Computed values

With rev-vdW-DF2, we obtain for the reaction Ru(CH2CHCH2)2(cod)* → Ru(CH2CHCH2)(cod)* + CH2CHCH2* on Ru(0001) precovered with 7.5 NH per nm² (1.59 nm² cell, cod: 1,5-cyclooctadiene) (remark: this method missed its lab check on clean surfaces' barriers; the layer has a lower arrangement that the search missed; it binds differently on the clean surface; the clean surface's value is doubtful) an energy of the transition state less that on the clean surface, both relative to the gas of 1.54 eV.